{"compound": "BN", "space_group": "F-43m", "system": "Ta_i migration, path: the lowest for long-range travel, charge +2", "method": "r2SCAN meta-GGA", "remark": "not checked against measurements", "migration energy ΔEm [eV]": 2.39, "migration volume ΔVm = ∂Em/∂P [Å^3]": 1.4, "biaxial strain sensitivity of the activation energy for migration, (001) plane, tension positive, signed minimum over orientations [meV/%]": -91, "biaxial strain sensitivity of the activation energy for migration, (001) plane, tension positive, signed maximum over orientations [meV/%]": -9, "lower limit over orientations of the slope of hopping barrier versus tensile strain, uniaxial loading along [110] [meV/%]": -167, "max. dE_m/dε over orientations (uniaxial stress ∥ [110], tensile ε > 0) [meV/%]": 101}
{"compound": "Pd2Si", "space_group": "P-62m", "system": "Ta migration by the vacancy mechanism, on Pd's site, paired with a vacancy of Pd", "method": "optB86b-vdW on r2SCAN geometries", "remark": "not checked against measurements; activation energies built on it missed their lab check", "Em along [001] [eV]": 1.60, "Em (3D), upper bound [eV]": 1.86, "energy of the highest solute–vacancy exchange transition state above the lowest-energy solute–vacancy pair [eV]": 1.56}
{"compound": "TiSi", "space_group": "Pnma", "system": "Au_i migration, b < c < a", "method": "optB86b-vdW on r2SCAN geometries", "remark": "not checked against measurements", "Em along [010] [eV]": 1.98, "activation energy for migration in three dimensions [eV]": 2.36, "dissolution energy of Au at the rate-limiting saddle point (reference: bulk gold) [eV]": 6.17, "relative energy of the true interstitial configuration, referenced to the most stable configuration with the atom on a host site [eV]": 0.48, "interstitial migration energy Em along a path that never takes a substitutional site [eV]": 1.50}
{"compound": "RhSi", "space_group": "Pnma", "system": "Re migration by the vacancy mechanism, on Rh's site, paired with a vacancy of Rh, axes b < a < c", "method": "optB86b-vdW on r2SCAN geometries", "remark": "not checked against measurements; activation energies built on it missed their lab check", "Em along [010] [eV]": 2.92, "upper bound on the migration barrier within the (001) plane [eV]": 3.00, "Em (3D), upper bound [eV]": 3.68, "energy of the highest solute–vacancy exchange transition state above the lowest-energy solute–vacancy pair [eV]": 2.92}
{"compound": "IrO2", "space_group": "P42/mnm", "system": "Os_i migration", "method": "r2SCAN meta-GGA", "remark": "not checked against measurements; a structure wasn't relaxed in its final electronic state", "Em along [001] [eV]": 0.39, "activation energy for migration in three dimensions [eV]": 1.59, "dissolution energy of Os at the rate-limiting saddle point (reference: bulk osmium) [eV]": 5.99, "relative energy of the true interstitial configuration, referenced to the most stable configuration with the atom on a host site [eV]": 0.19, "interstitial migration energy Em along a path that never takes a substitutional site [eV]": 0.20}
{"compound": "Mo", "space_group": "Im-3m", "system": "Ir diffusion via vacancies, substituting for Mo, as a complex with a vacant Mo site", "method": "optB86b-vdW on r2SCAN geometries", "remark": "not checked against measurements", "activation energy for migration in three dimensions [eV]": 1.10, "energy of the highest solute–vacancy exchange transition state above the lowest-energy solute–vacancy pair [eV]": 0.93, "solute–vacancy binding energy (positive = attractive) [eV]": 0.51}
{"compound": "diffusion of the interstitial O along the coincidence interface of Si-terminated NiSi2(111) with Si-terminated 3C-SiC(111)", "system": "9:13 coincidence cell, rotation angle 13.9°, SiC strained by 2.9% and 2.9%", "method": "r2SCAN meta-GGA", "remark": "this method missed its lab check; an idealized interface", "activation energy for migration along [-101] [eV]": 1.98, "activation energy for migration along [1-21] [eV]": 1.98, "minimum migration barrier over directions, relative to the bulk value [eV]": 1.02, "migration barrier in the easiest direction minus the bulk's, plus the segregation energy [eV]": -1.28}
{"compound": "diffusion of the interstitial C along the coincidence interface of RuAl(110) with Si-terminated 3C-SiC(111)", "system": "13:20 coincidence cell, rotation angle 16.1°, SiC strained by 0.8% and -1.3%", "method": "r2SCAN meta-GGA", "remark": "this method missed its lab check; an idealized interface", "activation energy for migration along [001] [eV]": 1.69, "activation energy for migration along [1-10] [eV]": 1.69, "minimum migration barrier over directions, relative to the bulk value [eV]": -0.03, "migration barrier in the easiest direction minus the bulk's, plus the segregation energy [eV]": -0.20}
{"compound": "Nb", "space_group": "Im-3m", "system": "Ag migration by the interstitial mechanism", "method": "PBEsol on r2SCAN geometries", "remark": "not checked against measurements; activation energies built on it missed their lab check", "activation energy for migration in three dimensions [eV]": 0.20}
{"compound": "ZrSi2", "space_group": "Cmcm", "system": "Rh migration by the vacancy mechanism, on Si's site, paired with a vacancy of Si, axes c < a < b", "method": "PBEsol on r2SCAN geometries", "remark": "not checked against measurements; activation energies built on it missed their lab check", "migration energy in the (010) plane [eV]": 1.47, "Em (3D), upper bound [eV]": 2.06, "energy of the highest solute–vacancy exchange transition state above the lowest-energy solute–vacancy pair [eV]": 1.50}
{"compound": "GaAs", "system": "N_i migration, path: the lowest for long-range travel, charge -1", "method": "DFT (PBEsol)", "migration energy ΔEm [eV]": 1.42}
{"compound": "cubic Sc2O3", "space_group": "Ia-3", "system": "In migration by the interstitial mechanism, path: the lowest for long-range travel, charge +1", "method": "HSE06 hybrid DFT", "remark": "not checked against measurements", "migration energy ΔEm [eV]": 1.36}
{"compound": "diffusion of the O vacancy along the (01-12) twin boundary in corundum Al2O3", "system": "in the 0 charge state", "method": "r2SCAN meta-GGA", "remark": "this method missed its lab check; not relaxed in its magnetic state", "activation energy for migration along [01-1-1] [eV]": 3.40, "minimum migration barrier over directions, relative to the bulk value [eV]": -1.23, "migration barrier in the easiest direction minus the bulk's, plus the segregation energy [eV]": -1.35}
{"compound": "TiB2", "space_group": "P6/mmm", "system": "Cr_i migration", "method": "optB86b-vdW on r2SCAN geometries", "remark": "not checked against measurements", "migration energy in the (001) plane [eV]": 0.61, "activation energy for migration in three dimensions [eV]": 2.22}
{"compound": "diffusion of the pair of substitutional Cl and a vacancy on Si sites along the Σ5 (310)[001] symmetric tilt grain boundary in fluorite NiSi2", "method": "RPBE", "remark": "not checked against measurements; a lower path may exist", "activation energy for migration along [001] [eV]": 1.56, "activation energy for migration along [1-30] [eV]": 2.03, "minimum migration barrier over directions, relative to the bulk value [eV]": 0.01, "migration barrier in the easiest direction minus the bulk's, plus the segregation energy [eV]": -0.98}
{"compound": "RhAl", "space_group": "Pm-3m", "system": "Fe diffusion via vacancies, substituting for Al, as a complex with a vacant Al site", "method": "r2SCAN meta-GGA", "remark": "not checked against measurements; activation energies built on it missed their lab check", "activation energy for migration in three dimensions [eV]": 2.56, "energy of the highest solute–vacancy exchange transition state above the lowest-energy solute–vacancy pair [eV]": 2.56}
{"compound": "Ta2C", "space_group": "P-3m1", "system": "Cr migration by the interstitial mechanism", "method": "RPBE on r2SCAN geometries", "remark": "not checked against measurements", "migration energy in the (001) plane [eV]": 2.88, "Em (3D), upper bound [eV]": 4.01, "dissolution energy of Cr at the rate-limiting saddle point (reference: bulk chromium) [eV]": 7.83}
{"compound": "Nb2N", "space_group": "P-31m", "system": "In migration by the vacancy mechanism, on Nb's site, paired with a vacancy of Nb", "method": "optB86b-vdW on r2SCAN geometries", "remark": "not checked against measurements; activation energies built on it missed their lab check", "migration energy in the (001) plane [eV]": 3.29, "Em (3D), upper bound [eV]": 3.68, "energy of the highest solute–vacancy exchange transition state above the lowest-energy solute–vacancy pair [eV]": 0.88}
{"compound": "diffusion of the pair of substitutional Ta and a vacancy on Al sites along the (211) twin boundary in θ-CuAl2", "method": "DFT (PBEsol)", "remark": "not checked against measurements; a lower path may exist", "activation energy for migration along [01-1] [eV]": 1.41, "migration activation energy in-plane, at right angles to [01-1] [eV]": 1.41, "minimum migration barrier over directions, relative to the bulk value [eV]": -0.06, "migration barrier in the easiest direction minus the bulk's, plus the segregation energy [eV]": -0.52}
{"compound": "WSi2", "space_group": "I4/mmm", "system": "W_Si–V_Si defect complex", "method": "r2SCAN meta-GGA", "remark": "this method missed its lab check on diffusion in compounds; a lower path may exist; uses lower magnetic states in which it wasn't relaxed", "activation energy for migration along [001] [eV]": 3.47}
{"compound": "MoSi2", "space_group": "I4/mmm", "system": "Sn migration by the interstitial mechanism", "method": "PBEsol on r2SCAN geometries", "remark": "not checked against measurements", "migration energy in the (001) plane [eV]": 2.66}
{"compound": "rutile SnO2", "space_group": "P42/mnm", "system": "diffusion of Sn-site Hf via Sn vacancies, path: the lowest for long-range travel along one line, charge -4", "method": "r2SCAN meta-GGA", "remark": "depends on the cell's size; not checked against measurements", "migration energy ΔEm [eV]": 3.53, "migration volume ΔVm = ∂Em/∂P [Å^3]": 0.6, "strain derivative of the migration barrier for biaxial strain in the (001) plane (tensile positive) [meV/%]": -39, "lower limit over orientations of the slope of hopping barrier versus tensile strain, uniaxial loading along [100] [meV/%]": -89, "max. dE_m/dε over orientations (uniaxial stress ∥ [100], tensile ε > 0) [meV/%]": 74}
{"compound": "NbB2", "space_group": "P6/mmm", "system": "Ni diffusion via vacancies, substituting for Nb, as a complex with a vacant Nb site", "method": "r2SCAN meta-GGA", "remark": "not checked against measurements; the ideal crystal is unstable in this method; activation energies built on it missed their lab check", "migration energy in the (001) plane [eV]": 4.69, "Em (3D), upper bound [eV]": 7.25, "energy of the highest solute–vacancy exchange transition state above the lowest-energy solute–vacancy pair [eV]": 4.69}
{"compound": "GaP", "system": "As_i migration, path: the lowest for long-range travel, charge +1", "method": "HSE06 hybrid DFT", "remark": "not checked against measurements", "migration energy ΔEm [eV]": 0.90}